DFT results

## wurtzite gallium mononitride, (F_i + Ca_Ga) complex, charge -1, spin 1/2, about C1 symmetry, nucleus: F with 3 Ga at 2.00 to 2.19 Å, 1 Ca at 2.19 Å and 1 N at 2.25 Å, part of the defect, 2.25 Å from the atom with the most spin
PBEsol on HSE06 geometries results
net spin on the atom (in its Voronoi cell): 0.046 electrons

## initially bare monoclinic HfO2(-111), after adding 10.7 HF per nm², one impact of a neutral 25 eV Ar atom, incident along the normal, aimed at a point 0.1 Å from the highest Hf atom, on a line that passes 1.08 Å from F 1.5 Å above the top and 1.79 Å from F 0.9 Å above the top, slab at 0 K, depths below the host's highest atom, negative above it
r²SCAN molecular dynamics results
remark: one trajectory, not a mean
distance from the projectile to its nearest atom (at 1.2 fs): 3.25 Å
distance from the projectile to its nearest atom (at 7.1 fs): 2.65 Å
distance from the projectile to its nearest atom (at 13 fs): 2.10 Å
distance from the projectile to its nearest atom (at 19.1 fs): 1.74 Å
distance from the projectile to its nearest atom (at 27.3 fs): 2.00 Å
distance from the projectile to its nearest atom (at 34.1 fs): 1.79 Å

## c-boron nitride, (V_B + C_B) complex, charge -1, spin 1/2, about Cs symmetry, nucleus: N with 4 B at 1.56 to 1.59 Å, 2.44 Å from the atom with the most spin, mean of 2 alike
HSE06 hybrid DFT results
net p spin on the atom (in its PAW sphere): 0.031 electrons

## amorphous indium gallium zinc oxide with an atomic ratio of In:Ga:Zn = 3:1:1, In atom (bonded to 5 O; 2.71 Å from the defect) at interstitial H (charge -1; as H on metal; nearest metals Zn at 1.6 Å, In at 2.0 Å, In at 2.7 Å, Ga at 3.1 Å and In at 3.4 Å)
r2SCAN meta-GGA results
remark: not checked against measurements; a learned potential made the glass; usually not the lowest form at this charge; without the cell's charged background, about 0.2 eV higher per unit of positive charge; with the core hole its sign may differ
initial-state In 1s binding-energy shift (relative to its element's mean in the defect-free film): -0.17 eV
initial-state In 1s binding-energy shift (relative to the same atom without the defect): -0.06 eV

## reaction Ni(Me-amd)2* → Ni(Me-amd)* + Me-amd* on Al/Ni-terminated NiAl(110) precovered with 5.5 C2H5 per nm², 1.64 nm² cell, Me-amd: N,N'-dimethylacetamidinate
harmonic transition-state theory on optB88-vdW//rev-vdW-DF2 results
remark: the same calculation in rev-vdW-DF2 missed its lab check on clean surfaces' barriers; the layer rearranges into a lower form than its reference; the barrier may be far too high, as the path may not begin at the reactant's lowest pose; counts from the reactant's rearranged layer; the top may be too high, as its layer is in a higher form than the reactant's; the search may have missed a lower arrangement of the layer; the barrier may be far too high, as the top wasn't joined to the reactant; getting through the layer probably has a higher barrier; no saddle, as the path falls straight to the products; may be too fast, as any rise to the separated fragments isn't counted
log10 of the forward rate constant in s⁻¹ (200 °C): -5.3
log10 of the forward rate constant in s⁻¹ (300 °C): -3.1
log10 of the forward rate constant in s⁻¹ (400 °C): -1.5

## Sn_W substitutional defect in amorphous W39Si23N38, mean across local environments, one per site
r2SCAN meta-GGA results
remark: not checked against measurements; a learned potential made the glass; only 2 sites gave a value; sites were chosen for an easy hop of the host's atom
binding energy to a neighbouring W vacancy (positive if they attract): 0.72 eV

## amorphous In-Ga oxide (In:Ga = 3:1), 13 O atoms (those within 4 Å of the defect) at interstitial H (charge -1; as H on metal; nearest metals In at 1.8 Å, In at 1.9 Å, Ga at 2.8 Å, In at 3.1 Å and In at 3.4 Å)
r2SCAN meta-GGA results
remark: not checked against measurements; a learned potential made the glass; usually not the lowest form at this charge; without the cell's charged background, about 0.2 eV higher per unit of positive charge
mean initial-state O 1s binding-energy shift (relative to the same atoms without the defect): -0.17 eV

## atomic N on the Mo/Si-terminated tetragonal MoSi2(110) surface, 1.9 N atoms/nm², most stable site
RPBE on rescaled rev-vdW-DF2 geometries results
remark: the same calculation in rev-vdW-DF2 missed its lab check on pure metals
adsorption energy (N taken from gaseous NH3 minus 3/2 H2, negative if exothermic): -0.04 eV

## SiO2-covered GaN(1-100), O atom (bonded to 3 Si at 1.78 to 1.82 Å; 4.5 Å from the defect's centre; 5.6 Å into the amorphous SiO2 from the interface) at an O vacancy (charge +2; 4.3 Å into the amorphous SiO2 from the interface) in a stack
HSE06 ΔSCF results
remark: atoms' shifts narrowly missed their lab check; one small model of the interface; not converged with the cell's size
core-level O 1s binding-energy shift (relative to the mean line inside the amorphous SiO2 without the defect): 2.95 eV

## adsorbate-free TiN(100), ordered monolayer of the alkyne C12H5F17 (R-C≡CH → RCC* + ½ H2, R = 1H,1H,2H,2H-perfluorodecyl), Γ = 3.74 molecules nm⁻², 2/cell
BEEF-vdW on rev-vdW-DF2 geometries results
remark: not checked against measurements
reaction energy per molecule (from the uncoated surface and the gas, negative if favourable): -1.08 eV
work function of the uncoated surface: 3.14 eV

## freestanding 6-cation-layer (100) slab cleaved from bulk C2/m β-Ga2O3, indexed on a 12.2 × 3.0 × 5.8 Å cell, 2×1 cell, bare, 1 Al for Ga per 35 Å² cell, dopants in the middle layers
r²SCAN+rVV10 results
remark: not checked against measurements
solution energy (taking up corundum and giving off β-Ga2O3): 0.106 eV per Al
magnitude of the change on doping in the vacuum-level step: 0.12 eV

## bilayer of WSiGeN4 (N-Ge-N-W-N-Si-N from the bottom) on MoSi2N4 with its upper layer shifted 7/12 of the cell's long diagonal from AbBcBbA AcCbCcA stacking, sites lettered from the bottom, anions in capitals, strained to a common lattice, AbBcBbA BaAcAaB is at 1/3
r²SCAN+rVV10 results
remark: not checked against measurements
energy relative to AbBcBbA BaAcAaB stacking: 40.36 meV per unit cell
interlayer spacing between the facing atomic planes: 3.041 Å
electrostatic potential step (vacuum above minus below): 543.3 mV

## reaction Si(CH3)(CHCH2)* → SiCHCH2* + CH3* on Al/Cu-terminated η2-CuAl(001) (axes b < c < a)
rev-vdW-DF2 results
remark: not checked against measurements
reaction energy (each species adsorbed separately): 0.28 eV

## O2(ad) → 2 O(ad) on the hfac-precovered Ru(0001) surface, 1.3 hfac per nm², 1.59 nm² cell, hfac: hexafluoroacetylacetonate
harmonic transition-state theory on optB88-vdW//rev-vdW-DF2 results
remark: the same calculation in rev-vdW-DF2 missed its lab check on clean surfaces' barriers; no saddle was found on the path
log10 of the backward rate constant in s⁻¹ (300 °C, per site at unit coverages): -21.3

## monoclinic (P21/c) ZrO2 with Al on 12.5% of the cation sites and compensating vacancies on 3.12% of the O sites, clamped to the polar phase's (111) plane at +2% biaxial strain, in its own lowest orientation, one quasi-random Zr28Al4O62 cell
DFT (PBEsol) results
remark: not checked against measurements; the polar phase is strongly distorted
energy relative to the polar Pca21 film: 7.6 meV per formula unit

## wurtzite aluminium nitride, (V_N + Ca_Al) complex, charge -1, spin 1/2, about C1 symmetry, nucleus: Ca with 4 N at 2.20 to 2.95 Å, part of the defect, 2.94 Å from the atom with the most spin
DD-PBE0 on HSE06 geometries results
remark: the isotropic part lacks core polarization
isotropic ⁴³Ca hyperfine coupling a: -2.14 MHz
axial ⁴³Ca hyperfine coupling b (A∥ = a + 2b): -3.15 MHz

## clean Ir(111), band of the antisymmetric C-H stretch of CH3 bonded to N (mixed with the C-H stretch of CH3 bonded to N; the 2nd highest in wavenumber of 3 such; 9 modes per cell) at the reacting site after the step Ti(NMe2)4 → Ti(NMe2)3* + NMe2*, simulation cell of 1.0 nm²
DFT (PBEsol) results
remark: not checked against measurements; the product may have lower forms
infrared intensity (per cell, field normal to the surface): 49 km/mol

## α-aluminum(III) oxide, (Zr_Al + N_O) complex, charge +1, spin 1/2, about C1 symmetry, nucleus: O with 3 Al at 1.85 to 2.01 Å and 1 Zr at 1.97 Å, 4.07 Å from the atom with the most spin
r²SCAN on HSE06 geometries results
quadrupole coupling eQVzz/h of ¹⁷O: 2.29 MHz
net spin on the atom (in its Voronoi cell): 0.020 electrons

## an antiparallel bilayer of GaSe-type AlSe on GaSe in AbbA CbbC stacking, sites lettered from the bottom, anions in capitals, strained to a common lattice
DFT-LDA results
remark: not checked against measurements
valence band maximum relative to the vacuum above: -5.637 eV
conduction band minimum relative to the vacuum above: -4.196 eV

## diamond (carbon), Hg_C, charge -1, spin 1/2, about C3v symmetry, nucleus: C with 3 C at 1.49 Å and 1 Hg at 1.96 Å, with the most spin
r²SCAN on HSE06 geometries results
net spin on the atom (in its Voronoi cell): 0.416 electrons

## TaN (P-62m), S migration by the interstitial mechanism, at rest S takes a site of N and pushes that atom out, at the highest saddle for diffusion along [001], S next to 4 Ta and 2 N, host Ta/N displaced off the lattice sites
r2SCAN meta-GGA results
remark: rough, from a coarse k-mesh
relaxation volume: 18.6 Å³

## amorphous In-Ga oxide (In:Ga = 2:1), O atom (bonded to 3 In and 1 Ga; 2.44 Å from the defect) at interstitial H (charge -1; as H on metal; nearest metals In at 1.9 Å, In at 1.9 Å, Ga at 2.6 Å, In at 3.2 Å and Ga at 3.3 Å)
r2SCAN meta-GGA results
remark: such values missed their lab check; a learned potential made the glass; usually not the lowest form at this charge; includes a lasting rearrangement of the glass
quadrupole coupling C_Q of ¹⁷O: 1.85 MHz
field-gradient asymmetry η: 0.79

## IrAl (Pm-3m), Zn migration by the vacancy mechanism, on Al's site, paired with a vacancy of Al
optB86b-vdW on r²SCAN geometries results
remark: not checked against measurements
solute-vacancy binding energy (positive if they attract): -0.10 eV

## elementary step OCFO* + * → CFO* + O* on Cu(111)
rev-vdW-DF2 results
remark: this method missed its lab check
activation barrier from the adsorbed reactant: 1.93 eV